Simulation summary

We ran r2SCAN+rVV10 on the reaction 2 N (adatoms) → N2(g) (desorption of a group V dimer) at two adatoms in neighbouring hollows (bare N and bare N) on clean GaN(0001) with N adatoms, strained by −3.0% in its plane (not counting the cost of moving one adatom there from the 2×2 pattern, 0.99 nm² cell) (remark: not checked against measurements) and found that its ΔE<sub>rxn</sub> (separated products) is 0.16 eV.
We ran HSE06-D3(BJ)//r2SCAN+rVV10 with a ωB97M-V cluster correction on the etch step (*C)3Si• + Br2(g) → (*C)3SiBr + Br(g) (the dangling bond taking Br from Br2) on 4H-SiC(0001), with one H on each top Si atom (0.98 nm² cell) (remark: not checked against measurements; on the hexagonally stacked one of this polytype's two terraces; without the halogen atom's spin-orbit coupling) and found that its E<sub>rxn</sub> (non-interacting products minus non-interacting reactants) is -2.40 eV and its adsorbed product complex energy with respect to the isolated reactants is -2.62 eV.
We ran r2SCAN+rVV10//rev-vdW-DF2 on CH<sub>3</sub>CH<sub>2</sub>I* → C<sub>2</sub>H<sub>5</sub>* + I* on Rh(111) with 5.0 × 10¹⁴ I atoms/cm² present beforehand (A = 1.01 nm²) (remark: not checked against measurements; the slab's lower magnetic state isn't used) and found that its reaction energy E<sub>rxn</sub>, non-interacting separate adsorbates is -0.41 eV.
We ran rev-vdW-DF2 on WF<sub>6</sub>(a) + SiH<sub>3</sub>(a) → WF<sub>5</sub>(a) + SiH<sub>3</sub>F(a) on a W(110) surface (remark: this method puts whole depositions too far uphill; an adsorbed state has a lower form, perhaps behind a barrier) and found that its reaction energy E<sub>rxn</sub>, non-interacting separate adsorbates is -2.30 eV.
We ran r2SCAN+rVV10//rev-vdW-DF2 on the reaction Ru(C6H6)(chd)* → Ru(cyclo[CH2CHCHCHCHCH])(C6H6)* + H* on Al/Ru-terminated RuAl(110) (chd: 1,3-cyclohexadiene) (remark: this method puts whole depositions too far uphill; an adsorbate's ring lies on the surface, and has nearly left its metal; the slab's lower magnetic state isn't used) and found that its reaction energy E<sub>rxn</sub>, non-interacting separate adsorbates is -2.37 eV.
We ran r2SCAN+rVV10//rev-vdW-DF2 on the surface step Al(N(CH<sub>3</sub>)<sub>2</sub>)(CH<sub>3</sub>)* → Al(CH<sub>3</sub>)* + N(CH<sub>3</sub>)<sub>2</sub>* on ZrAl<sub>3</sub>(110) (D023 structure, Al-terminated) (remark: this method puts whole depositions too far uphill) and found that its reaction energy E<sub>rxn</sub>, non-interacting separate adsorbates is -0.15 eV.
When the reaction Sc-O + HF → Sc-F + H-O of one molecule with one Sc-O bond in amorphous Sc2O3 (lowest found in a search over such bonds) is calculated with r2SCAN+rVV10 (remark: this method missed its lab check on reaction energies; a learned potential made the glass; the search is unsure in glasses with a metal; the attacked bond doesn't fully break), the ΔE<sub>rxn</sub> (vs. free molecule + empty glass, negative = favourable) is -1.97 eV.
We ran r2SCAN+rVV10//rev-vdW-DF2 on the reaction HfCp(NH)Cl* → HfCpCl* + NH* on Hf/N-terminated HfN(100) (remark: this method puts whole depositions too far uphill) and found that its reaction energy E<sub>rxn</sub>, non-interacting separate adsorbates is 1.48 eV.
When the splitting of H<sub>2</sub>* into 2 H* on Al<sub>3</sub>Sc(111) terminated by both Al and Sc, with N(CH<sub>3</sub>)<sub>2</sub> precoverage of 4.3 per nm² (A = 1.16 nm²) is calculated with RPBE//rev-vdW-DF2 (remark: not checked against measurements), the reaction energy E<sub>rxn</sub>, non-interacting separate adsorbates is -0.25 eV.
We ran optB88-vdW//rev-vdW-DF2 on the reaction Si3H8* → SiH3SiH2SiH2* + H* on Si-terminated tetragonal MoSi2(112) precovered with 3.6 (Cp) per nm² (A = 1.65 nm²) (remark: not checked against measurements; the layer rearranges into a higher form than its reference, and a lower one may exist; the search may have missed a lower arrangement of the layer) and found that its reaction energy E<sub>rxn</sub>, non-interacting separate adsorbates is 0.02 eV.
We ran rev-vdW-DF2 on the reaction Al(hfac)(CH3)2* → Al(CH3)2* + hfac* on Al/Cu-terminated η2-CuAl(001) (axes b < c < a) (hfac: hexafluoroacetylacetonate) (remark: this method puts whole depositions too far uphill) and found that its reaction energy E<sub>rxn</sub>, non-interacting separate adsorbates is 0.79 eV.
When the reaction Ti-O + HF → Ti-F + H-O of one molecule with one Ti-O bond in amorphous-phase SrTiO<sub>3</sub> (for cleavage of one typical 1.8 Å bond between the Ti under attack (bound to 4 O) and the departing O (bound to 1 Ti and 3 Sr, at 109°, 114° and 124° to that bond)) is calculated with r2SCAN+rVV10 (remark: this method missed its lab check on reaction energies; a learned potential made the glass; other bonds change too; the search is unsure in glasses with a metal; the molecule falls apart with no barrier; the attacked bond doesn't fully break), the ΔE<sub>rxn</sub> (vs. free molecule + empty glass, negative = favourable) is -0.96 eV.
We ran RPBE//r2SCAN+rVV10 on the reaction B-O-H* + AlMe3 → B-O-AlMe2* + CH4 (next cycle's ligand exchange; following O-H* + BCl3 → O-BCl2* + HCl and then O-BCl2* + H2O → O-BCl(OH)* + HCl and then O-BCl(OH)* + H2O → O-B(OH)2* + HCl; the grafted B is bonded to one O of the surface) on α-cristobalite SiO<sub>2</sub>(101) with a single-silanol surface concentration of 4.9 × 10¹⁴ cm⁻² (simulation cell of area 1.63 nm²) (remark: not checked against measurements; other bonds change too) and found that its E<sub>rxn</sub> (non-interacting reactants to non-interacting products) is -1.79 eV, its reaction energy ΔE from non-interacting reactants to adsorbed products, desorption not included is -1.65 eV and its energy cost of releasing the product molecule from the surface into the gas phase is -0.14 eV.
We ran r2SCAN+rVV10 on the etch step (*Ge)3GeBr + Br2(g) → (*Ge)2GeBr2 + *GeBr (Br2 breaking the Ge-Ge back bond) on Ge(111), with one Br on each top Ge atom (1.25 nm² cell) (remark: not checked against measurements; other bonds change too) and found that its energy of the product state with respect to the non-interacting reactants is 0.44 eV.
When SiH<sub>2</sub>I<sub>2</sub>* → SiHI<sub>2</sub>* + H* on the Si-terminated tetragonal WSi<sub>2</sub>(112) surface with 6.4 CH/nm² preadsorbed (A = 1.24 nm²) is calculated with r2SCAN+rVV10//rev-vdW-DF2 (remark: not checked against measurements; the surface itself rearranges; the layer rearranges into a higher form than its reference, and a lower one may exist), the reaction energy E<sub>rxn</sub>, non-interacting separate adsorbates is -0.86 eV.
When the reaction La-O + CH3OH → La-OCH3 + H-O of one molecule with one La-O bond in amorphous-phase LaAlO<sub>3</sub> (reacting bond 2.37 Å, picked for a low product, attacked La CN(O) = 6, leaving O CN(La) = 4, angles to the bond 96°/115°/138°) is calculated with r2SCAN on r2SCAN+rVV10 geometries (remark: the same calculation in r2SCAN+rVV10 missed its lab check on reaction energies; a learned potential made the glass; other bonds change too; the search is unsure in glasses with a metal; the molecule splits at another bond first; the attacked bond doesn't fully break), the ΔE<sub>rxn</sub> (vs. free molecule + empty glass, negative = favourable) is -0.86 eV.